(11-20) rhombohedral Bi surface in R-3m, #166, 6.9 Å thick layer
functional: PBE
electron affinity: 4.26 eV

(10-10) Sc2InN3 surface in P-3m1, #164, 8.4 Å thick layer
functional: PBE
electron affinity: 3.46 eV